Calculated properties

strontium tantalum oxide (Sr2Ta2O7) (Cmcm); DFT (r2SCAN); electron effective mass for density of states calculations: 1.0 m_0; effective density of states in the conduction band at room temperature: 2.6e+19 cm⁻³; E_CB2 − E_CB1: 0.23 eV; mh*: 2.7 m_0; DOS effective mass m*_DOS (holes): 5.2 m_0; effective density of states in the valence band at room temperature: 3e+20 cm⁻³
potassium barium plutonium oxide (K2BaPu2O7) (I4/mmm); DFT (r2SCAN); electron effective mass for density of states calculations: 5.8 m_0; effective density of states in the conduction band at room temperature: 3.5e+20 cm⁻³; separation between the lowest conduction band and the next one of the same spin: 0.23 eV; mh*: 3.4 m_0; DOS effective mass m*_DOS (holes): 4.9 m_0; effective density of states in the valence band at room temperature: 2.8e+20 cm⁻³
copper cadmium vanadium oxide (CuCd2V2O8) (P-1); DFT (r2SCAN); electron effective mass for density of states calculations: 14 m_0; effective density of states in the conduction band at room temperature: 1.3e+21 cm⁻³; separation between the lowest conduction band and the next one of the same spin: 0.98 eV; mh*: 12 m_0; DOS effective mass m*_DOS (holes): 11 m_0; effective density of states in the valence band at room temperature: 8.8e+20 cm⁻³
cesium rubidium potassium chloride (Cs4RbK3Cl8) (R-3m); r²SCAN+rVV10; electron effective mass for density of states calculations: 0.43 m_0; effective density of states in the conduction band at room temperature: 7.2e+18 cm⁻³; E_CB2 − E_CB1: 0.36 eV; mh*: 5.5 m_0; DOS effective mass m*_DOS (holes): 9.8 m_0; effective density of states in the valence band at room temperature: 7.7e+20 cm⁻³
BaS3 (Aea2); r²SCAN+rVV10; electron effective mass for density of states calculations: 1.5 m_0; effective density of states in the conduction band at room temperature: 4.6e+19 cm⁻³; E_CB2 − E_CB1: 0.00 eV; mh*: 0.85 m_0; DOS effective mass m*_DOS (holes): 0.83 m_0; effective density of states in the valence band at room temperature: 1.9e+19 cm⁻³
Li3Nd2(BO3)3 (P2_1/c); DFT (r2SCAN); electron effective mass for density of states calculations: 6.5 m_0; effective density of states in the conduction band at room temperature: 4.1e+20 cm⁻³; E_CB2 − E_CB1: 0.00 eV; mh*: 2.2 m_0; DOS effective mass m*_DOS (holes): 5.2 m_0; effective density of states in the valence band at room temperature: 2.9e+20 cm⁻³
ZrSnTe3 (Pnma); r²SCAN+rVV10; electron effective mass for density of states calculations: 2.0 m_0; effective density of states in the conduction band at room temperature: 7.4e+19 cm⁻³; E_CB2 − E_CB1: 0.00 eV; mh*: 0.86 m_0; DOS effective mass m*_DOS (holes): 2.2 m_0; effective density of states in the valence band at room temperature: 8.1e+19 cm⁻³
C14H10N2O9Zn (C2/c); r²SCAN+rVV10; electron effective mass for density of states calculations: 5.1 m_0; effective density of states in the conduction band at room temperature: 2.9e+20 cm⁻³; E_CB2 − E_CB1: 0.00 eV; mh*: 22 m_0; DOS effective mass m*_DOS (holes): 17 m_0; effective density of states in the valence band at room temperature: 1.7e+21 cm⁻³
FeSe2O5 (C2/c); r²SCAN+U; electron effective mass for density of states calculations: 5.8 m_0; effective density of states in the conduction band at room temperature: 3.5e+20 cm⁻³; separation between the lowest conduction band and the next one of the same spin: 0.00 eV; mh*: 14 m_0; DOS effective mass m*_DOS (holes): 9.0 m_0; effective density of states in the valence band at room temperature: 6.8e+20 cm⁻³
potassium lithium lutetium chloride (K2LiLuCl6) (Fm-3m); r²SCAN+rVV10; electron effective mass for density of states calculations: 3.5 m_0; effective density of states in the conduction band at room temperature: 1.7e+20 cm⁻³; E_CB2 − E_CB1: 0.00 eV; mh*: 1.9 m_0; DOS effective mass m*_DOS (holes): 7.8 m_0; effective density of states in the valence band at room temperature: 5.4e+20 cm⁻³
Rb4SnSiS6 (Cm); r²SCAN+rVV10; electron effective mass for density of states calculations: 1.2 m_0; effective density of states in the conduction band at room temperature: 3.2e+19 cm⁻³; E_CB2 − E_CB1: 0.80 eV; mh*: 10 m_0; DOS effective mass m*_DOS (holes): 6.6 m_0; effective density of states in the valence band at room temperature: 4.2e+20 cm⁻³
barium bismuth fluoride (BaBiF7) (Pa-3); DFT (r2SCAN); electron effective mass for density of states calculations: 0.83 m_0; effective density of states in the conduction band at room temperature: 1.9e+19 cm⁻³; E_CB2 − E_CB1: 0.48 eV; DOS effective mass m*_DOS (holes): 40 m_0; effective density of states in the valence band at room temperature: 6.3e+21 cm⁻³; energy separation between the two highest valence bands: 0.00 eV
barium strontium indium chloride (BaSrIn2Cl6) (R3); r²SCAN+rVV10; electron effective mass for density of states calculations: 3.1 m_0; effective density of states in the conduction band at room temperature: 1.4e+20 cm⁻³; E_CB2 − E_CB1: 0.18 eV; mh*: 2.1 m_0; DOS effective mass m*_DOS (holes): 2.5 m_0; effective density of states in the valence band at room temperature: 9.8e+19 cm⁻³
sodium silver chloride (NaAg2Cl5) (Cmcm); r²SCAN+rVV10; electron effective mass for density of states calculations: 6.4 m_0; effective density of states in the conduction band at room temperature: 4e+20 cm⁻³; separation between the lowest conduction band and the next one of the same spin: 0.00 eV; mh*: 1.8 m_0; DOS effective mass m*_DOS (holes): 4.2 m_0; effective density of states in the valence band at room temperature: 2.2e+20 cm⁻³
sodium calcium gold oxide (Na3Ca2AuO6) (C2/m); DFT (r2SCAN); electron effective mass for density of states calculations: 3.5 m_0; effective density of states in the conduction band at room temperature: 1.7e+20 cm⁻³; E_CB2 − E_CB1: 0.19 eV; mh*: 3.4 m_0; DOS effective mass m*_DOS (holes): 5.9 m_0; effective density of states in the valence band at room temperature: 3.6e+20 cm⁻³
CsCOF3 (P2_1/c); DFT (r2SCAN); electron effective mass for density of states calculations: 0.55 m_0; effective density of states in the conduction band at room temperature: 1e+19 cm⁻³; E_CB2 − E_CB1: 1.04 eV; mh*: 45 m_0; DOS effective mass m*_DOS (holes): 29 m_0; effective density of states in the valence band at room temperature: 4e+21 cm⁻³